With r²SCAN, we obtain for a substitutional Mo impurity at the Ga site in amorphous gallium-oxygen (40 at.% Ga and 60 at.% O) (averaged over sites, E<sub>F</sub> = E<sub>VBM</sub>, chemical potentials from bcc Mo and α-Ga) (remark: the same calculation in HSE06 failed its lab check; a learned potential made the glass) a formation energy (charge +3) of -3.96 eV, a formation energy (charge +2) of -2.77 eV, a formation energy (charge +1) of -0.87 eV, a formation energy (charge 0) of 1.82 eV and a formation energy (charge -1) of 5.54 eV.